First-principles data

| formula | space group | system | functional | remark | energy per atom referenced to the I422-ordered phase with 100% unlike pairs [meV atom⁻¹] |
|---|---|---|---|---|---|
| ordered Cs<sub>0.5</sub>K<sub>0.5</sub>TlSe<sub>2</sub> | I422 | I422 order with 33% unlike pairs | PBEsol+D3 | doubtful: it includes the strain energy of another functional's geometry | -6.180 |